First-principles data

Formula & Space group & Case & Functional & Remark & E(-/2-) - E_VBM [eV] & E_CBM - E(-/2-) [eV] \\
\hline
HfSiO4 & I41/amd, tetragonal & missing O atom, net spin 1 μB at charge -1 and 0 μB at charge -2 & HISS & one charge is never the lowest (negative U); the spin is unsure; this method missed its lab check & 7.09 & 1.12 \\